First-principles data

| crystal | system | functional | remark | result |
|---|---|---|---|---|
| gas-phase reaction GeCl(NMe2)3 → GeCl(NMe2)2 + NMe2 | - | ωB97M-V//PBE0-D3(BJ) | not checked against measurements | bond strength as the dissociation enthalpy at T = 298 K 299.3 kJ mol⁻¹; Gibbs free energy of reaction at 298 K and 1 bar 239 kJ mol⁻¹; Gibbs free energy of reaction at 500 K and 1 bar 198 kJ mol⁻¹; Gibbs free energy of reaction at 700 K and 1 bar 157 kJ mol⁻¹ |
| amorphous InGaZnO4 (cooled at 270 K/ps) | In atom (with a share of the trapped electrons; neighbours O at 2.15, 2.25, 2.31 and 2.47 Å; nearest metal In at 3.02 Å; 2.59 Å from the defect) at interstitial H (charge -1; as a hydroxyl; nearest metals Zn at 2.3 Å, In at 2.5 Å, In at 2.6 Å, In at 2.7 Å and In at 2.9 Å) | LAK on r²SCAN geometries | such values missed their lab check, which had only other elements; a learned potential made the glass; metals trap two of the electrons, and in HSE06 such forms are almost never as stable as charge +1 | ¹¹⁵In quadrupolar coupling constant C_Q -270 MHz; asymmetry ηQ of the quadrupole coupling tensor 0.44 |